Calculated properties

Task: estimate the harmonic transition-state theory on optB88-vdW//rev-vdW-DF2 result for CH$_{3}$OH* → CH$_{3}$* + OH* on C$_{6}$H$_{6}$-precovered Mo(321) (1.2 C$_{6}$H$_{6}$/nm²) (slab area 1.67 × 10⁻¹⁴ cm² per cell) (remark: the same calculation in rev-vdW-DF2 missed its lab check on clean surfaces' barriers; any barrier to entering the layer is left out).
Answer: log10 of the unblocked reaction probability per gas-surface encounter at 300 °C (no blocking by the layer) -0.1

Task: estimate the DFT-r2SCAN result for Bi diffusion along the coincidence interface of Cu(111) with bcc Ta(110) (CSL-type match of 14:10 surface cells, in-plane rotation 10.2°, Ta strain 3.1% and -2.7%) (remark: this method missed its lab check; an idealized interface).
Answer: ΔE$_{seg}$ (reference: most stable solute site in bulk Cu, negative = segregation favored) -0.65 eV

Task: estimate the DFT-HSE06 result for As_Si at a Si dangling-bond site backed by three C atoms near the SiO$_{2}$/4H-SiC{0001} interface (0.8 Å into the 4H-SiC from its (0001) silicon-face interface with SiO$_{2}$ (interface 1)) (remark: one site in one model; this method missed its lab check).
Answer: (+1/0) charge transition level above the VBM of 4H-SiC 0.40 eV

Q: What does LAK on r2SCAN geometries give for an O atom (bonded to 4 In; 2.39 Å from the defect) at an O vacancy holding two H (charge +2; as one H on metal and a hydroxyl; the missing O was bonded to 4 In; nearest metals In at 1.9 Å, In at 2.0 Å, In at 2.4 Å, In at 2.6 Å and In at 3.3 Å) in amorphous indium-zinc oxide (2:1 In:Zn) (remark: such values missed their lab check; a learned potential made the glass; includes a lasting rearrangement of the glass)?
A: The electric quadrupole coupling constant C_Q of the O-17 nucleus is 1.86 MHz.

Q: What does r2SCAN+rVV10 give for the ligand transfer F* + Ga(CH3)3 → CH3* + GaF(CH3)2, which hands CH3 to a top Zr atom (originally bonded to 6 F) on β-ZrF$_{4}$ ($\bar{1}$11) surface (periodic surface cell, 1.80 nm² in area)?
A: The bond distance of the new C–Zr bond in the final state is 2.18 Å.

Task: estimate the r2SCAN+rVV10 + transition-state theory with a kT/h prefactor result for a Ge•(Si₂Ge) dangling bond near the relaxed Si$_{0.25}$Ge$_{0.75}$(001)/SiO$_{2}$ boundary (0.9 Å into the Si0.25Ge0.75 from interface 1, total charge 0, reaction: Ge-H + H2O → Ge-OH + H2) (remark: one path at one site in one model; an end point may not be fully relaxed; the products have a lower arrangement; not checked against measurements).
Answer: log10(k$_{rev}$/s⁻¹) with zero-point energy correction at 125 °C 0.7 and log10(k$_{rev}$/s⁻¹) with zero-point energy correction at 400 °C 5.9

Task: estimate the ωB97X-D3(BJ) result for the exchange reaction Zr(CH$_{3}$)$_{3}$Cl(g) + Al(CH$_{3}$)$_{3}$(g) → Zr(CH$_{3}$)$_{4}$(g) + Al(CH$_{3}$)$_{2}$Cl(g).
Answer: change in entropy from reactants to products at 298 K and 1 bar 11.2 J/(mol K) and ZPE correction to ΔH$_{rxn}$ -2.9 kJ/mol

Q: What does ωB97M-V//r2SCAN+rVV10 give for the reaction Y* + 3 Htfac(g) → Y vacancy holding 3 H + Y(tfac)3(g) (tfac = trifluoroacetylacetonate) at a top Y atom (originally bonded to 5 O) on bare bixbyite Y2O3(111) (1.94 nm² cell) (remark: r2SCAN+rVV10 missed its lab check on which materials etch)?
A: The overall reaction energy, normalized per atom removed is -1.97 eV.

Q: What does r2SCAN with half a core hole give for the O atom (of those within 4 Å) whose 1s level changes most at an O vacancy (charge +2) in amorphous In-Ga-Zn oxide (In:Ga:Zn = 3:1:2) (remark: such values missed their lab check; a learned potential made the glass; some sites aren't minima in HSE06; some sites include a lasting rearrangement of the glass)?
A: The site-averaged O K-edge XANES centroid for O coordinated by 2 In + 1 Ga + 1 Zn (6 sites, range 528–548 eV, broadening 1 eV, aligned to the experimental ZnO peak) is 538.70 eV, the O K-edge XAS centroid (528–548 eV, 1 eV broadening, calibrated to the measured ZnO peak), averaged over the 5 sites bonded to 2 In and 2 Zn is 538.41 eV, the spectral center of mass of the oxygen K-edge XAS within 528–548 eV, after 1 eV broadening and alignment to the measured ZnO peak, mean over the 3 oxygen sites 3-fold coordinated by indium is 538.18 eV, the site-averaged O K-edge XANES centroid for O coordinated by 1 In + 1 Ga + 1 Zn (3 sites, range 528–548 eV, broadening 1 eV, aligned to the experimental ZnO peak) is 538.58 eV, the average defect-induced shift in the oxygen K-edge absorption onset over 29 sites, each referenced to the same atom without the defect is -0.11 eV and the change in onset energy of an atom's O K-edge absorption on introducing the defect, lowest of 29 sites is -1.53 eV.

Task: estimate the HSE06 (partly with r2SCAN force constants) + T-matrix result for Nb on Si's site in diamond cubic Si [Fd-3m] (charge -1, 2 unpaired electrons) (remark: not checked against measurements; leaves out scattering by the defect's spin or reorientation; from a small supercell, whose images affect the defect strongly).
Answer: lowest frequency of resonant phonon scattering, identified from phase shifts, sharp or broad 2.3 THz

Task: estimate the HSE06 ΔSCF result for an O atom (bonded to 3 Zr at 2.06 to 2.35 Å; 2.5 Å from the defect's centre; 3.8 Å into the amorphous Hf0.5Zr0.5O2 from the SiO2/Hf0.5Zr0.5O2 interface nearest the channel's lower face) at an O vacancy (charge +2; 2.8 Å into the amorphous Hf0.5Zr0.5O2 from the SiO2/Hf0.5Zr0.5O2 interface nearest the channel's lower face) in a stack of Hf0.5Zr0.5O2/SiO2 on Si(001) (remark: atoms' shifts narrowly missed their lab check; one small model of the interface; atoms move off their sites; the defect has rebonded away from its first site; a final state kept from drawing electrons into an empty level; includes this model's interface dipole).
Answer: O 1s CLS vs. the average BE in the interior of the defect-free a-SiO$_{2}$ layer atop the channel -1.34 eV

Task: estimate the HSE06 on r2SCAN+rVV10 geometries result for tetragonal (P42/nmc) Hf0.5Zr0.5O2 with Ba on 6.25% of the cation sites and compensating vacancies on 3.12% of the O sites (clamped to the polar phase's (001) plane at 0% biaxial strain, in its own lowest orientation, one quasi-random Hf15Zr15Ba2O62 cell) (remark: not checked against measurements; the tetragonal cell is distorted, and is tetragonal only on average).
Answer: highest occupied level relative to that of the polar Pca2_1 film, aligned at the anions -0.05 eV and conduction-band offset relative to the polar Pca21 film (anion-aligned) 0.15 eV

Task: estimate the r2SCAN with HSE06 band edges result for an Au interstitial in Aurivillius-phase SBT [No. 36] (remark: a lower state may be missing; spin-orbit coupling matters here, and is left out; less sure for a partly filled d or f shell; an unsure finite-size correction; the host's gap is unsure).
Answer: transition level ε(5+/3+) measured from the VBM 0.86 eV and transition level ε(5+/3+) measured down from the CBM 2.91 eV

Q: What does optB86b-vdW on r2SCAN geometries give for vacancy-mediated migration of Ga in Ti$_{2}$CN [No. 141] (ordered-alloy cell, substitutional defect at Ti as a complex with a Ti monovacancy) (remark: the same calculation in r2SCAN missed its lab check; diffusion in real samples may be far faster)?
A: The diffusion activation energy at the equilibrium vacancy concentration, bulk Ti reference is 9.83 eV.

Task: estimate the optB88-vdW//rev-vdW-DF2 result for Ir(hfac) adsorbed on Ir(100) (hfac: hexafluoroacetylacetonate) (remark: the same calculation in rev-vdW-DF2 missed its lab check).
Answer: formation energy with Ir(s), H$_{2}$O(g), CH$_{4}$(g), HF(g) and H$_{2}$(g) as reference species 8.50 eV

Task: estimate the DFT-PBEsol result for SiO$_{2}$(101)-supported Zn_6 (α-cristobalite phase, 2.4 –OSiMe3 and 2.4 –OH per nm² of surface) (unreacted on the surface) (remark: the same calculation in r2SCAN+rVV10 missed its lab check; may include a change of the surface itself; an atom lies within the surface; the flat form isn't level).
Answer: E$_{upright}$/heaped − E$_{flat}$ -0.38 eV

Task: estimate the rev-vdW-DF2 result for the band of the torsion of OH bonded to Si (one mode per cell) at the reacting site after the step O-H* + Hf(NMe2)4 → O-Hf(NMe2)3* + HNMe2 on OH-terminated 4H-SiC(0001) (one OH per surface Si atom) (computational cell 1.0 nm² in area) (remark: not checked against measurements; an idealized termination; the product may have lower forms).
Answer: infrared intensity per cell for polarization perpendicular to the surface 20 km/mol

Task: estimate the LAK on r2SCAN geometries result for an O atom (bonded to 3 Ga; 3.68 Å from the defect) at an O vacancy with one H 3.0 Å away (charge -1; as H on metal; the missing O was bonded to 3 Ga; the metals nearest to the vacant site are Ga at 1.0 Å, Ga at 1.8 Å, Ga at 2.5 Å, Ga at 3.0 Å and Ga at 3.2 Å) in amorphous Ga2O3 (remark: such values missed their lab check; a learned potential made the glass; metals trap two of the electrons; includes a lasting rearrangement of the glass; the sign means little, as η is near 1).
Answer: electric quadrupole coupling constant C_Q of the O-17 nucleus -3.95 MHz

Q: What does DFT-r2SCAN give for substitutional Y on the W site in amorphous WSi$_{2}$ (mean across local environments, one per site) (remark: not checked against measurements; a learned potential made the glass)?
A: The formation energy of the substitutional atom, bulk Y and W references is 0.35 eV.

Q: What does r2SCAN + transition-state theory with a kT/h prefactor give for a regular O atom near the interface of SiO2 on Si0.75Ge0.25(001) strained to Si (0.5 Å into the amorphous SiO2 from interface 1, total charge +1, reaction: H in a bond of the channel → H on the interface's O) (remark: one path at one site in one model; the reactants have a lower arrangement; not checked against measurements)?
A: The common logarithm of the forward rate coefficient in s⁻¹, with zero-point correction, at 125 °C is -4.5 and the common logarithm of the forward rate coefficient in s⁻¹, with zero-point correction, at 400 °C is 2.8.

Task: estimate the LC-ωPBE-D3(BJ)/SMD//B3LYP-D4 result for the aqueous cleavage of the Si-N bond of SiF3-N(SiH3)2 (a cluster model of silicon nitride) by H3PO4 with H3O⁺ (3 further explicit waters, etchant at 1 mol/L, its parts already together, associative path) (remark: this method missed its lab check).
Answer: product-complex free energy at 25 °C, referenced to the free reactants -2.3 kJ/mol

Q: What does DFT-r2SCAN give for the complex formed by Ta at the Hf position and a H interstitial in ordered Hf$_{0.5}$Zr$_{0.5}$O$_{2}$ [No. 7] (spin state with total moment 0 μB for defect charge 0 and 1 μB for defect charge -1, metastable form of the defect at charge -1)?
A: The total mass-weighted distortion ΔQ (0/-1) is 1.47 amu^½ Å and the largest atom displacement on changing charge state, 0/-1 is 0.10 Å.

Q: What does r2SCAN + T-matrix give for Ga at the In position in indium(III) phosphide (InP) (charge-neutral) (remark: not checked against measurements)?
A: The lowest frequency of resonant phonon scattering, identified from phase shifts, sharp or broad is 2.9 THz.

Q: What does TASK on r2SCAN+rVV10 geometries give for 2H-WSe$_{2}$ (space group P63/mmc) doped with 2.0×10²¹ cm⁻³ rhenium occupying 12.5% of the tungsten sites (layered bulk, q = 0 dopants in a periodic supercell, cell fixed at the host r2SCAN+rVV10 lattice, dopant site mm2, spin-orbit coupling not included) (remark: not checked against measurements; another form is close in energy, and other methods may prefer it; its carriers are neither clearly free nor bound; the conduction band edge is ill-defined)?
A: The shift with doping of the lowest-lying state of the split conduction band minimum (CBM) is -0.817 eV, the spectral weight of the lowest level of the split conduction band edge is 24 %, the ΔE$_{C}$ on doping, 2nd-lowest sublevel of the split edge is -0.078 eV, the fraction of conduction-band-edge spectral weight in the second lowest of the split levels is 9 %, the energy change from undoped to doped crystal for the third-lowest sublevel of the conduction band minimum is 0.170 eV and the SW of the third-lowest conduction-band-edge sublevel is 53 %.